First-principles data

[ωB97M-V//ωB97X-D3(BJ)] gas-phase dissociation HfCl2(NMe2)2⁻ → HfCl2(NMe2) + NMe2⁻ (remark: not checked against measurements): energy of dissociation at 0 K = 3.78 eV
[rev-vdW-DF2] Ti(OMe)4 adsorbed on bare Cu(111), coverage 1.14 per nm², intact: shortest O(adsorbate)-Cu(surface) bond length = 2.18 Å
[r²SCAN] PtAl2 in #225, point defect V_Pt: relaxation volume in a 192-site supercell = -5.0 Å³, shortest vacancy–Al distance = 2.55 Å
[ωB97M-V//ωB97X-D3(BJ)] the gas-phase dissociation Hf(NMe2)(OH)2⁻ → Hf(OH)2 + NMe2⁻ (remark: not checked against measurements): energy of dissociation at 0 K = 3.52 eV
[scalar-relativistic PBE0] an isolated pair of neutral N and Hf atoms, lowest electronic state found, head-on collision, by centre-of-mass energy (remark: not checked against measurements): r_min at 300 eV = 0.655 Å, r_min at 1000 eV = 0.4553 Å, r_min at 3000 eV = 0.3066 Å
[ωB97M-V] gas-phase reaction SiH3Br → SiH2 + HBr (remark: this method missed its lab check on main-group barriers; the saddle lies below the separated products): enthalpy barrier at 298 K for one step = 288.3 kJ mol⁻¹, entropy change on activation at 298 K and 1 bar, one step = 21 J/(mol K)
[scalar-relativistic r2SCAN] isolated Cr⁰–Se⁰ atom pair, lowest electronic state found: energy gap between the two lowest electronic configurations found at 0.25 Å = 0.94 eV, energy gap between the two lowest electronic configurations found at 0.35 Å = 0.69 eV, energy gap between the two lowest electronic configurations found at 0.7 Å = 0.14 eV, energy gap between the two lowest electronic configurations found at 0.8 Å = 0.07 eV, energy gap between the two lowest electronic configurations found at 0.9 Å = 0.17 eV, energy gap between the two lowest electronic configurations found at 1 Å = 0.14 eV
[GGA-PBEsol] B2 ScCu in #221, r2SCAN structure: product of bulk resistivity and electron mean free path, ρ₀λ, for constant mean free path = 9.68 ×10⁻¹⁶ Ω m²